An O atom (bonded to 1 In, 1 Ga and 2 Zn; 3.04 Å from the defect) at an O vacancy holding two H (charge 0; as two H on metals; the missing O was bonded to 2 In and 1 Zn; nearest metals In at 2.0 Å, In at 2.1 Å, Zn at 2.2 Å, Ga at 2.9 Å and Zn at 3.3 Å) in melt-quenched amorphous InGaZnO4 (quench rate 3 K/ps) was studied in LAK on r2SCAN geometries (remark: such values missed their lab check; a learned potential made the glass), where its ¹⁷O quadrupolar coupling constant C_Q equals 2.72 MHz.

An O atom (bonded to 1 In, 1 Ga and 1 Zn; 2.57 Å from the defect) at an O vacancy holding one H (charge +1; as H on metal; the missing O was bonded to 1 In, 1 Ga and 2 Zn; nearest metals Ga at 1.8 Å, Zn at 1.9 Å, In at 2.4 Å, Zn at 2.6 Å and Ga at 3.6 Å) in amorphous oxide with a metal composition of In:Ga:Zn = 1:3:2 was studied in HSE06 on r2SCAN geometries (remark: such values missed their lab check; a learned potential made the glass), where its ¹⁷O quadrupolar coupling constant C_Q equals 5.75 MHz.

Within r2SCAN with semicore states, an O atom (bonded to 2 In and 1 Ga at 1.85 to 2.09 Å) in amorphous oxide with a metal composition of In:Ga:Zn = 4:1:1 (melt-quench model no. 4, without defects) (remark: such values missed their lab check; a learned potential made the glass) is found to have a ¹⁷O quadrupolar coupling constant C_Q of 5.93 MHz.

Within HSE06 on r2SCAN geometries, an O atom (bonded to 1 In and 2 Ga; 2.73 Å from the defect) at an O vacancy holding two H (charge +2; as one H on metal and a hydroxyl; the missing O was bonded to 1 In and 2 Ga; nearest metals Ga at 1.8 Å, Ga at 1.9 Å, In at 2.4 Å, Ga at 3.4 Å and In at 3.8 Å) in indium gallium oxide (amorphous, 1 In per 1 Ga) (remark: such values missed their lab check; a learned potential made the glass) is found to have a ¹⁷O quadrupolar coupling constant C_Q of 4.44 MHz.

Within r²SCAN, an O atom (bonded to 3 Ga; to 3 Ga and 1 Zn without the defect; 3.31 Å from the defect) at an O vacancy (charge 0; the missing O was bonded to 1 Ga and 2 Zn; nearest metals Zn at 1.3 Å, Ga at 1.8 Å, Zn at 2.8 Å, Ga at 3.0 Å and Zn at 3.1 Å) in amorphous Ga-Zn oxide (Ga:Zn = 2:1) (remark: such values missed their lab check; a learned potential made the glass; includes a lasting rearrangement of the glass) is found to have a ¹⁷O quadrupolar coupling constant C_Q of 3.43 MHz and an electric-field-gradient (EFG) asymmetry η of 0.11.

An O atom (bonded to 2 In and 2 Zn; 3.28 Å from the defect) at interstitial H (charge -1; as H on metal; nearest metals Ga at 1.7 Å, In at 1.9 Å, In at 3.0 Å, Ga at 3.0 Å and In at 3.2 Å) in amorphous oxide with a metal composition of In:Ga:Zn = 2:1:2 was studied in r²SCAN (remark: such values missed their lab check; a learned potential made the glass; usually not the lowest form at this charge), where its ¹⁷O quadrupolar coupling constant C_Q equals -1.79 MHz and its electric-field-gradient (EFG) asymmetry η equals 0.27.

An O atom (bonded to 1 In and 2 Ga; 2.74 Å from the defect) at an O vacancy (charge +2; the missing O was bonded to 2 Ga and 1 Zn; nearest metals Zn at 2.1 Å, Ga at 2.7 Å, Ga at 2.9 Å, Ga at 3.3 Å and Ga at 3.3 Å) in amorphous In-Ga-Zn oxide (In:Ga:Zn = 1:2:1) was studied in LAK on r2SCAN geometries (remark: such values missed their lab check; a learned potential made the glass; includes a lasting rearrangement of the glass), where its ¹⁷O quadrupolar coupling constant C_Q equals 4.55 MHz.

An O atom (bonded to 1 In and 2 Ga; 2.77 Å from the defect) at interstitial H (charge +1; as a hydroxyl; nearest metals Ga at 2.3 Å, In at 2.4 Å, Ga at 2.5 Å, Ga at 2.8 Å and In at 3.0 Å) in amorphous oxide with a metal composition of In:Ga:Zn = 2:1:1 was studied in HSE06 on r2SCAN geometries (remark: such values missed their lab check; a learned potential made the glass), where its ¹⁷O quadrupolar coupling constant C_Q equals 5.03 MHz.

Within r²SCAN, an O atom (bonded to 3 In and 1 Zn; 3.88 Å from the defect) at interstitial H (charge +1; as a hydroxyl; nearest metals Zn at 2.3 Å, Zn at 2.5 Å, In at 2.6 Å, Zn at 2.9 Å and In at 2.9 Å) in indium zinc oxide (amorphous, 1 In per 1 Zn) (remark: such values missed their lab check; a learned potential made the glass) is found to have a ¹⁷O quadrupolar coupling constant C_Q of -2.47 MHz and an electric-field-gradient (EFG) asymmetry η of 0.13.

An O atom (bonded to 2 In and 2 Zn at 2.08 to 2.18 Å) in amorphous oxide with a metal composition of In:Ga:Zn = 1:1:4 (melt-quench model no. 2, without defects) was studied in r2SCAN with semicore states (remark: such values missed their lab check; a learned potential made the glass; the sign means little, as η is near 1), where its ¹⁷O quadrupolar coupling constant C_Q equals 2.10 MHz.

An O atom (bonded to 1 In and 3 Zn; to 1 In and 2 Zn without the defect; 3.70 Å from the defect) at interstitial H (charge -1; as a hydroxyl; nearest metals Zn at 2.4 Å, Zn at 2.5 Å, In at 2.7 Å, Zn at 2.9 Å and Zn at 3.3 Å) in amorphous In-Ga-Zn oxide (In:Ga:Zn = 5:1:6) was studied in r²SCAN (remark: such values missed their lab check; a learned potential made the glass; it may ionize in a larger cell; metals trap two of the electrons, and in HSE06 such forms are almost never as stable as charge +1), where its ¹⁷O quadrupolar coupling constant C_Q equals 3.86 MHz and its electric-field-gradient (EFG) asymmetry η equals 0.45.

An O atom (bonded to 1 In, 1 Ga and 1 Zn at 1.86 to 2.17 Å) in amorphous In-Ga-Zn oxide (In:Ga:Zn = 3:1:2) (defect-free, quenched sample 1) was studied in r2SCAN with semicore states (remark: such values missed their lab check; a learned potential made the glass), where its ¹⁷O quadrupolar coupling constant C_Q equals 2.79 MHz.

An O atom (bonded to 2 In and 2 Ga; 3.42 Å from the defect) at an O vacancy (charge 0; the missing O was bonded to 1 In and 2 Ga; nearest metals Ga at 1.6 Å, Ga at 1.7 Å, In at 2.0 Å, Ga at 3.0 Å and Ga at 3.3 Å) in amorphous oxide with a metal composition of In:Ga:Zn = 1:4:1 was studied in r²SCAN (remark: such values missed their lab check; a learned potential made the glass; the sign means little, as η is near 1), where its ¹⁷O quadrupolar coupling constant C_Q equals 2.31 MHz and its electric-field-gradient (EFG) asymmetry η equals 0.94.

Within HSE06 on r2SCAN geometries, an O atom (bonded to 4 Zn; 3.02 Å from the defect) at an O vacancy holding one H (charge -1; as H on metal; the missing O was bonded to 4 Zn; nearest metals Zn at 1.6 Å, Zn at 1.8 Å, Zn at 1.9 Å, Zn at 2.1 Å and Zn at 2.9 Å) in gallium zinc oxide (amorphous, 1 Ga per 2 Zn) (remark: such values missed their lab check; a learned potential made the glass; it may ionize in a larger cell; metals trap two of the electrons, and in HSE06 such forms are almost never as stable as charge +1; the sign means little, as η is near 1) is found to have a ¹⁷O quadrupolar coupling constant C_Q of -2.48 MHz.

An O atom (bonded to 1 Ga and 3 Zn; 3.26 Å from the defect) at interstitial H (charge -1; as H on metal; nearest metals Zn at 1.6 Å, Zn at 1.7 Å, In at 2.9 Å, In at 3.1 Å and Zn at 3.3 Å) in amorphous In-Ga-Zn oxide (In:Ga:Zn = 2:1:3) was studied in r²SCAN (remark: such values missed their lab check; a learned potential made the glass; usually not the lowest form at this charge), where its ¹⁷O quadrupolar coupling constant C_Q equals 1.58 MHz and its electric-field-gradient (EFG) asymmetry η equals 0.69.

Within r²SCAN, an O atom (bonded to 1 In, 1 Ga and 1 Zn; 3.29 Å from the defect) at an O vacancy (charge 0; the missing O was bonded to 1 In, 1 Ga and 2 Zn; nearest metals In at 1.5 Å, Zn at 2.2 Å, Zn at 2.3 Å, Ga at 2.7 Å and Zn at 3.5 Å) in amorphous oxide with a metal composition of In:Ga:Zn = 1:1:2 (remark: such values missed their lab check; a learned potential made the glass; the sign means little, as η is near 1) is found to have a ¹⁷O quadrupolar coupling constant C_Q of -2.91 MHz and an electric-field-gradient (EFG) asymmetry η of 0.98.

An O atom (bonded to 3 In; 3.98 Å from the defect) at an O vacancy holding one H (charge -1; as H on metal; the missing O was bonded to 3 In; nearest metals In at 2.1 Å, In at 2.2 Å, In at 2.3 Å, In at 2.6 Å and In at 3.6 Å) in amorphous oxide with a metal composition of In:Ga:Zn = 10:1:1 was studied in r²SCAN (remark: such values missed their lab check; a learned potential made the glass; it may ionize in a larger cell; metals trap two of the electrons, and in HSE06 such forms are almost never as stable as charge +1), where its ¹⁷O quadrupolar coupling constant C_Q equals 5.04 MHz and its electric-field-gradient (EFG) asymmetry η equals 0.77.

Within r²SCAN, an O atom (neighbours Zn at 1.89 Å (which has 4 O), Zn at 2.07 Å (5 O), In at 2.10 Å (6 O), In at 2.42 Å (6 O); 2.61 Å from the defect) at interstitial H (charge -1; as H on metal; nearest metals Zn at 1.6 Å, Zn at 1.9 Å, In at 2.9 Å, Zn at 3.0 Å and Zn at 3.0 Å) in amorphous In-Zn oxide (In:Zn = 1:3) (remark: such values missed their lab check; a learned potential made the glass; usually not the lowest form at this charge) is found to have a ¹⁷O quadrupolar coupling constant C_Q of 2.42 MHz and an electric-field-gradient (EFG) asymmetry η of 0.41.